Calculated properties

* C₁₀H₄N₂S₂ in P1̄: HSE06+D3 computed minimum direct band gap 3.008 eV, harmonic mean of the directional hole effective masses 2.136 m_0
* HKP in P1, uniaxial [100] strain of +3%: vdW-DF2 computed minimum direct band gap 1.970 eV
* Na₃Se₄Ta in I4̄2m, keeping the Na₃TaS₄ lattice: DFT (PBEsol) computed minimum direct band gap 2.566 eV
* ordered PbS₀.₂₅Te₀.₇₅ in P4/mmm, ε = +2% along [001], all other strain components zero: HSE06 hybrid DFT computed minimum direct band gap 0.576 eV, strain energy 4.336 meV atom⁻¹, uniaxial stress (+ tensile, − compressive) 2.041 GPa
* ordered KTa₀.₅Nb₀.₅O₃ in Cm, uniaxial [001] strain of +1%: TASK computed minimum direct band gap 3.432 eV
* Sr2OTe in P4/nmm, at 4 GPa: HSE06 hybrid DFT computed minimum direct band gap 2.660 eV, median ħω of optical transitions 6.744 eV
* CdGaAsSe in R3m: evGW@r2SCAN computed minimum direct band gap 1.270 eV
* spinel CdIn2O4 in Fd-3m, at 8 GPa: DFT-LDA computed minimum direct band gap 1.181 eV